Calculated properties

Formula  Case  Functional  min. d(C–Si), adsorbate C to surface Si [Å]
CF on the Si(100)-(2×1):H surface, one H on every dimer atom  coverage 0.85 per nm², reacted: its C on 2 Si, inserted into a surface bond, and in the surface 1 Si-Si bond opened  r2SCAN+rVV10  1.87